Computed values

| crystal | symmetry | case | method | remark | result |
|---|---|---|---|---|---|
| ZrNiGe | Pnma, no. 62 | (100) surface, 6.5 Å thick | GAM | doubtful: it includes the strain energy of another functional's geometry | γ_surf 2.36 J/m2 |
| ZrCu₄Zn | F-43m, no. 216 | neutral Zn vacancy, 24-atom supercell, referenced to the pure elements | MACE-MPA-0 (machine-learned potential) | - | E_f 1.79 eV |
| MoVSe₂Te₂ | P-6m2, no. 187 | Ga incorporated on the vanadium sublattice, 1/4 substitution | MVS | - | mean density of states in a window of roughly ±0.4 eV centred on E_F 0.478 states/eV per atom; spin polarization around the Fermi energy 27.29 %; largest single-site spin moment (m_max) 1.204 μB |
| Sc₃Sb₂S | P-3m1, no. 164 | (11-20) surface, 7.8 Å thick | HISS | - | mean density of states in a window of roughly ±0.2 eV centred on E_F 0.339 states/eV per atom |
| α-SnO | P4/nmm | Sb substituting for Sn, 25% Sb | r2SCAN+D3(BJ) | - | lattice parameter a 3.758 Å; unit-cell edge length c 4.586 Å; mean dopant–neighbour distance over the 4 closest atoms 2.167 Å; lattice volume change on a per-atom basis -5.959 % |
| Ca₂GeS₄ | Fddd, no. 70 | - | r2SCAN+D3(BJ) | - | calculated bandgap 2.44 eV |
| ordered Ba₀.₅Sr₁.₅Sb₂O₇ | Amm2, no. 38 | - | MACE-MPA-0 (machine-learned potential) | doubtful: the cell and its end members may not have kept one structure | ΔH_mix relative to Sr₂Sb₂O₇ (Cmcm) and Ba₂Sb₂O₇ (Cmcm) 6.216 meV/atom |
| CuS₂C₂O₆F₆ | P-1, no. 2 | 2D sheet, 1-layer | rVV10 | - | ionization energy 6.87 eV |
| ordered Sr₀.₅Ca₀.₅Te₂ | P4/nbm, no. 125 | neutral Ca antisite on the Te site, 24-atom supercell, referenced to the pure elements | MS0 | - | E_f -0.30 eV |
| LaAg₃Al₂ | P6/mmm, no. 191 | Zn incorporated on the Al sublattice, 1/12 substitution | r²SCAN | - | substitutional energy 0.14 eV |
| ordered NbAs₀.₂₅P₀.₇₅ | Pc, no. 7 | neutral Nb vacancy (next to 2 As and 4 P), 32-atom supercell, referenced to the pure elements | r2SCAN+rVV10 | - | E_f 4.56 eV |
| Heusler TiCo2Al | Fm-3m | Mn substituting for Ti, 1 in 8 | GGA-PBEsol | - | lattice parameter a 5.747 Å; mean dopant–neighbour distance over the 8 closest atoms 2.478 Å; lattice volume change on a per-atom basis -0.797 % |
| Ir3Si | I4/mcm | Pb substituting for Si, 1 in 8 | MACE-MPA-0 (machine-learned potential) | - | substitutional energy 3.72 eV |
| ordered Ta₀.₃₇₅Nb₀.₆₂₅ | P4/mmm, no. 123 | neutral Nb vacancy (site 3 of 3), 32 atoms/cell | HSE12s | - | mean density of states in a window of roughly ±0.4 eV centred on E_F 1.163 states/eV per atom |
| La₂Pd₆Al | P-3m1, no. 164 | (10-10) surface, 19.8 Å thick | r²SCAN | - | average nearest-neighbor distance 2.582 Å; vertical distance between the film's topmost and bottommost nuclei 18.24 Å; minimum atomic pair distance r_min 2.431 Å |
| ordered Sn₀.₅Ge₀.₂₅Si₀.₂₅ | Pm, no. 6 | neutral Sn self-interstitial, 24-atom supercell, referenced to the pure elements | r²SCAN | - | E_f 2.67 eV |
| Ga₂SnI₆ | R3, no. 146 | 2D sheet, N = 4 layers | HSE06+D3 | - | calculated bandgap 2.74 eV |
| NbMoS₂Se₂ | P-1, no. 2 | neutral Mo antisite on the Se site (next to 2 Mo and 1 Nb), 24-atom supercell, referenced to the pure elements | r²SCAN | doubtful: it includes the strain energy of another functional's geometry | E_f 3.78 eV |
| NbZnGa | P4/nmm, no. 129 | (100) surface, 7.3 Å thick | HSE | doubtful: it includes the strain energy of another functional's geometry | γ_surf 2.01 J/m2 |
| MnNi2 | I41/amd | - | PBEsol+DMFT | - | largest long-lived d-shell local moment in the paramagnetic state 3.365 μB; instantaneous d-shell moment (maximum over sites) 3.561 μB |
| Nb₅Si₃ | Fmmm, no. 69 | Ta incorporated on the Nb sublattice (11-fold site), 1/20 substitution | optB88-vdW | - | mean density of states in a window of roughly ±0.4 eV centred on E_F 0.426 states/eV per atom |
| W3MoCrN5 | P3m1 | Zr substituting for W (site 2 of 3), 1 in 12 | rVV10 | - | mean density of states in a window of roughly ±0.4 eV centred on E_F 0.634 states/eV per atom |
| ZrTaW₂C₄ | P2₁/m, no. 11 | (001) surface, 9.0 Å thick | r2SCAN+SOC | - | mean density of states in a window of roughly ±0.2 eV centred on E_F 0.395 states/eV per atom |
| Ti₃WCu₂ | P4/mmm, no. 123 | - | PET-MAD-S 1.6 (machine-learned potential) | - | E_form -0.04 eV per atom |
| Ba₅Ga | P4/mmm, no. 123 | (110) surface, 5.8 Å thick | r²SCAN | - | average nearest-neighbor distance 3.836 Å; vertical distance between the film's topmost and bottommost nuclei 3.204 Å; minimum atomic pair distance r_min 3.303 Å |
| Mg₂Au₂Ag | P4/mbm, no. 127 | - | HSE03 | doubtful | mean density of states in a window of roughly ±0.4 eV centred on E_F 0.261 states/eV per atom |
| NbSn4S6Se4 | P3m1 | Bi substituting for Se (site 3 of 4), 1 in 12 | BEEF-vdW | doubtful: the cells may differ in a second way, such as a distortion that only some of them made, so their differences needn't come from the stated change | mean density of states in a window of roughly ±0.4 eV centred on E_F 0.207 states/eV per atom |
| CsAuTeSe2 | C2/c | (001) surface, 14.5 Å film | LDA | - | electron affinity χ 3.59 eV |
| VPt₂S₄Te₂ | P-1, no. 2 | - | r2SCAN+D3(BJ) | - | lattice parameter a 3.550 Å; lattice constant b 5.839 Å; unit-cell edge length c 9.567 Å |
| ordered Sc₀.₇₅Ga₀.₂₅N | C2/m, no. 12 | neutral Ga vacancy, 32-atom supercell, referenced to the pure elements | HSE | doubtful: it includes the strain energy of another functional's geometry | E_f 7.08 eV |
| Rh4CuAl3 | Pmmm | Ni substituting for Cu, 1 in 4 | HSE | - | mean density of states in a window of roughly ±0.4 eV centred on E_F 0.278 states/eV per atom |
| Ni₃AuInBi | P3m1, no. 156 | (11-20) surface, 4.4 Å thick | r²SCAN | - | mean density of states in a window of roughly ±0.2 eV centred on E_F 0.849 states/eV per atom |